Computed values

DFT (r2SCAN) gives aluminum arsenide (No. 216) (uniaxial strain ⊥ (100), zero transverse strain) an interatomic distance of the most elongated Al-As neighbor pair at 33% strain in tension of 2.754 Å, an interatomic distance of the most elongated Al-As neighbor pair at 36% strain in tension of 2.784 Å, an interatomic distance of the most elongated Al-As neighbor pair at 39% strain in tension of 2.813 Å, an interatomic distance of the most elongated Al-As neighbor pair at 42% strain in tension of 2.843 Å and an interatomic distance of the most elongated Al-As neighbor pair at 45% strain in tension of 2.874 Å.